Calculated properties

Task: estimate the PBEsol on HSE06 geometries result for a zinc atom occupying an aluminum lattice site paired with a gallium atom occupying an aluminum lattice site in alpha-aluminium oxide in R-3c (charge +1, spin 1, about C1 symmetry, nucleus: O with 3 Al at 1.88 to 1.98 Å and 1 Zn at 2.04 Å, 2.63 Å from the atom with the most spin) (remark: HSE06, which gave the structure, may spread the hole too far).
Answer: Fermi contact hyperfine coupling a_iso of ¹⁷O -8.81 MHz, anisotropic part b of the ¹⁷O hyperfine interaction (A∥ = a_iso + 2b) -15.4 MHz, ¹⁷O NQCC -3.48 MHz and Voronoi spin population of the atom 0.194 electrons

Q: What does HSE06 give for a bromine atom occupying an oxygen lattice site in baddeleyite-type hafnium dioxide (charge +2, spin 1/2, on the O site with 3 Hf at a mean 2.08 Å, about C1 symmetry, nucleus: O with 3 Hf at 2.12 to 2.30 Å and 1 Br at 2.34 Å, with the most spin) (remark: this charge is never the stable one)?
A: The Fermi contact hyperfine coupling a_iso of ¹⁷O is -52.6 MHz, the anisotropic part b of the ¹⁷O hyperfine interaction (A∥ = a_iso + 2b) is -92.7 MHz, the ¹⁷O NQCC is -9.11 MHz, the η_Q is 0.18, the Voronoi spin population of the atom is 0.570 electrons and the s-projected spin magnetization within the atom's PAW sphere is 0.010 electrons.

Q: What does HSE06 give for an indium atom occupying a gallium lattice site paired with a calcium atom occupying a gallium lattice site in β-gallia in C2/m (charge 0, spin 1/2, on the Ga site with 6 O at a mean 2.00 Å and the Ga site with 6 O at a mean 2.00 Å, about C1 symmetry, nucleus: O with 3 Ga at 1.86 to 1.95 Å, 2.76 Å from the atom with the most spin)?
A: The Fermi contact hyperfine coupling a_iso of ¹⁷O is -8.17 MHz, the anisotropic part b of the ¹⁷O hyperfine interaction (A∥ = a_iso + 2b) is -7.42 MHz, the ¹⁷O NQCC is 6.64 MHz, the η_Q is 0.15, the Voronoi spin population of the atom is 0.040 electrons and the s-projected spin magnetization within the atom's PAW sphere is 0.001 electrons.

Q: What does r²SCAN on HSE06 geometries give for W on Hf's site next to Y on Hf's site in HfZrO4 in Pc (polar orthorhombic phase, Hf and Zr in alternate (001) planes, charge 0, spin 1/2, about C1 symmetry, nucleus: O with 1 W at 2.07 Å, 2 Zr at 2.17 to 2.33 Å and 1 Hf at 2.29 Å, 2.07 Å from the atom with the most spin) (remark: in a test radical the isotropic part was over 25% off the all-electron value)?
A: The Fermi contact hyperfine coupling a_iso of ¹⁷O is -3.41 MHz and the anisotropic part b of the ¹⁷O hyperfine interaction (A∥ = a_iso + 2b) is -4.76 MHz.

Task: estimate the r²SCAN on HSE06 geometries result for a tantalum atom occupying a zirconium lattice site paired with a lanthanum atom occupying a zirconium lattice site in m-zirconium oxide (charge +1, spin 1/2, about C1 symmetry, nucleus: O with 1 Ta at 2.02 Å, 1 Zr at 2.08 Å, 1 O at 2.09 Å and 1 La at 2.40 Å, 2.09 Å from the atom with the most spin) (remark: a lower, rearranged state exists; in a test radical the isotropic part was over 25% off the all-electron value).
Answer: Fermi contact hyperfine coupling a_iso of ¹⁷O -73.7 MHz and anisotropic part b of the ¹⁷O hyperfine interaction (A∥ = a_iso + 2b) -63.6 MHz

Q: What does r²SCAN on HSE06 geometries give for Mg on Si's site next to interstitial Cu in alpha-quartz SiO2 in P3221 (charge +2, spin 3/2, about C1 symmetry, nucleus: O with 1 Si at 1.68 Å and 1 Mg at 1.93 Å, 3.18 Å from the atom with the most spin) (remark: in a test radical the isotropic part was over 25% off the all-electron value)?
A: The Fermi contact hyperfine coupling a_iso of ¹⁷O is -29.1 MHz and the anisotropic part b of the ¹⁷O hyperfine interaction (A∥ = a_iso + 2b) is -39.0 MHz.

Q: What does DD-PBE0 on HSE06 geometries give for an yttrium atom occupying a hafnium lattice site paired with a silicon-on-hafnium antisite defect in hafnon (hafnium orthosilicate) (charge -2, spin 1/2, about C1 symmetry, nucleus: O with 2 Si at 1.65 to 1.70 Å and 1 Y at 2.39 Å, 1.7 Å from the atom with the most spin)?
A: The Fermi contact hyperfine coupling a_iso of ¹⁷O is -64.3 MHz, the anisotropic part b of the ¹⁷O hyperfine interaction (A∥ = a_iso + 2b) is -7.24 MHz, the ¹⁷O NQCC is -5.81 MHz and the Voronoi spin population of the atom is 0.044 electrons.